Simulation summary

uncovered amorphous HfO₂ surface, reaction Hf* + ZrCl4(g) → [1 Zr in Hf's place]* + HfCl4(g) at a top Hf atom (originally bonded to 5 O), A = 1.19 nm² per surface cell
functional: rev-vdW-DF2//r²SCAN+rVV10
remark: not checked against measurements; one patch of a glass that a learned potential made
energy change of the conversion reaction: -0.02 eV

CH₃CHO on Cu(111)
functional: r²SCAN+rVV10//rev-vdW-DF2
remark: the same calculation in rev-vdW-DF2 missed its lab check on binding energies
harmonic Gibbs free energy of adsorption at 10 Pa and 200 °C: 0.62 eV
harmonic Gibbs free energy of adsorption at 10 Pa and 300 °C: 0.84 eV
harmonic Gibbs free energy of adsorption at 10 Pa and 400 °C: 1.06 eV

Mo(110)-(2×1)-O (θ = 1/2, 3-fold hollow sites), Si atom (bonded to 3 C and Cl) of intact adsorbed SiMe3Cl, θ = 0.89 nm⁻²
functional: PBEsol ΔSCF on r²SCAN+rVV10 geometries
remark: its lab check passed, but had no case like this; at best metastable, as a reacted form is lower
Si 2p3/2 core-level binding energy relative to EF (calibrated against one experimental peak): 101.28 eV

zinc(II) selenide (space group F4̄3m), iron replacing zinc at the intrinsic stacking fault on the (111) plane, in the q = +1 charge state
functional: r²SCAN
remark: not checked against measurements
dopant segregation energy at the site closest to the fault plane, taken from the side of the polar fault with the lower dopant energy, negative values meaning segregation is favored: -0.003 eV

molybdenum disilicide (space group I4/mmm), V_{Si} migration, diffusion of a constituent element
functional: optB86b-vdW on r²SCAN geometries
remark: not checked against measurements; activation energies built on it missed their lab check
activation energy for migration within the (001) plane: 0.51 eV
upper bound on the migration barrier for three-dimensional diffusion: 1.05 eV

clean RuAl(110), Si atom (in Cl2Si; bonded to 2 Cl, and to 2 Ru of the surface) of reacted Si2Cl6 (split into Cl3Si2 (on Ru) and 3 × Cl (on Al and Ru)), θ = 1.00 nm⁻²
functional: r²SCAN on r²SCAN+rVV10 geometries
remark: other products may be lower
ground-state Bader charge of Si: 1.74 e
final-state Bader charge of Si, including the core-hole charge: 0.81 e
number of electrons gained by the adsorbate on core-hole formation from Bader analysis, which overestimates the charge transfer: 1.48

amorphous multicomponent oxide with In, Ga and Zn cations in a mole ratio of 4:1:1, Ga atom (neighbours O at 1.89, 1.91, 1.93 and 2.05 Å; nearest metal Ga at 2.86 Å; 1.9 Å from the defect) with the most spin in its sphere at an O vacancy holding one H (charge 0; as H on metal; the missing O was bonded to 3 In and 1 Zn; nearest metals In at 1.9 Å, Ga at 1.9 Å, In at 2.5 Å, In at 3.0 Å and Zn at 3.0 Å)
functional: r²SCAN
remark: not checked against measurements; a learned potential made the glass; the structure isn't a minimum in HSE06; it may ionize in a larger cell; this method's Ga and In couplings were 30 to 70% too small in two measured radicals; the isotropic part lacks core polarization; this form is never the stable one in HSE06
isotropic component of the ⁶⁹Ga hyperfine coupling tensor: 1143 MHz
smallest-magnitude principal value of the ⁶⁹Ga hyperfine tensor: 1091 MHz
principal ⁶⁹Ga HFCC (middle in magnitude): 1091 MHz
gallium-69 principal hyperfine parameter A of largest magnitude: 1247 MHz

surface reaction Si₃H₈_ads + Cl_ads → SiH₃SiH₂SiH₂_ads + HCl_ads on Si-terminated Mo₃Si(110)
functional: harmonic transition-state theory on RPBE//rev-vdW-DF2
remark: an adsorbate has partly split
common logarithm of the rate constant of the back reaction in s⁻¹ per site, at 300 °C and unit coverages: 7.5

Ga-Zn-O in the amorphous phase (Ga:Zn at. ratio 2:1), Zn atom (bonded to 4 O; 3.03 Å from the defect) at an O vacancy (charge +2; the missing O was bonded to 2 Ga and 2 Zn; nearest metals Ga at 1.8 Å, Zn at 2.3 Å, Zn at 2.6 Å, Ga at 2.6 Å and Zn at 3.0 Å)
functional: LAK on r²SCAN geometries
remark: such values missed their lab check; a learned potential made the glass; includes a lasting rearrangement of the glass
⁶⁷Zn NMR quadrupolar coupling parameter C_Q: -20.8 MHz

sixth transition state in the aqueous cleavage of the Si-N bond of Si(NH2)2(OH)-NHSiH3 (a cluster model of silicon nitride) by water (helped by H3PO4), 3 further explicit waters, etchant at 1 mol/L, associative path; at this point: H transfer
functional: B3LYP-D4/C-PCM
internuclear distance of the scissile Si–N bond to the leaving group: 1.806 Å
magnitude of the imaginary vibrational frequency: 668 cm-1

short-circuited TiN(001)/PbTiO₃(001)/TiN(001) heterostructure with PbTiO₃ in the tetragonal P4mm phase, 17 cation planes thick, ending in TiO2, rock-salt TiN strained to fit the film, abrupt single-domain model
functional: PBEsol on r²SCAN+rVV10 geometries
remark: the same calculation in r2SCAN+rVV10 missed its lab check; the electrode is strained by up to 8.1%; sensitive to the k-mesh; carriers spilled into the film in r2SCAN+rVV10, so barriers and fields reflect a pinned band edge, not the interface; includes any change in the interface's bonding
switching-induced shift of the electron injection barrier (P away from minus toward the electrode): 0.43 eV

polar orthorhombic (Pca21) HfO2 with Gd on 6.25% of the cation sites and compensating vacancies on 1.56% of the O sites, (111) film at 0% biaxial strain, one quasi-random Hf30Gd2O63 cell
functional: r²SCAN
remark: not checked against measurements
a-axis lattice parameter: 5.262 Å
unit-cell parameter b: 5.052 Å
cell length c: 5.098 Å

Mg₂Ni₃P (space group R3̄m), orientation-averaged, single crystal, diffuse surface scattering (p = 0)
functional: PBEsol + a Boltzmann size-effect model
remark: not checked against measurements; its bulk resistivity comes from a calculation that missed its lab check
resistivity at 295 K for a film thickness of 5 nm: 32.9 micro-ohm cm
resistivity at 295 K for a film thickness of 10 nm: 26.0 micro-ohm cm
resistivity at 295 K for a film thickness of 20 nm: 22.5 micro-ohm cm
resistivity at 295 K for a film thickness of 50 nm: 20.4 micro-ohm cm

gaseous PdH, name: palladium monohydride
functional: ωB97M-V without VV10//ωB97X-D3(BJ)
remark: not checked against measurements
average static electronic dipole polarizability: 4.97 Å³

non-crystalline Si₃N₄ with 4.3 surface NH₂ and 4.3 surface NH per square nanometer, MoCl5 adsorbed on a full inhibitor layer of pivalic acid (bound by tBuCOOH + NH2* → C5H9O2* + NH3; 3.4 per nm²), 1.16 nm² periodic slab, gas held at 10 Pa
functional: transition-state theory on r²SCAN+rVV10
remark: not checked against measurements; one patch of a glass that a learned potential made; the slab has a lower form; with estimated vibrations
log10(θ) at adsorption-desorption equilibrium for the intact molecule, 400 °C, reactions ignored: -9.6

isolated neutral Ir–Bi diatomic system, lowest-energy state found, ratio of the interatomic potential to the unscreened nuclear repulsion
functional: scalar-relativistic r²SCAN
remark: not checked against measurements
φ(r = 0.45 Å): 0.0405
φ(r = 0.5 Å): 0.0313
φ(r = 0.6 Å): 0.0198
φ(r = 0.7 Å): 0.0130
φ(r = 0.8 Å): 0.00877
φ(r = 0.9 Å): 0.00602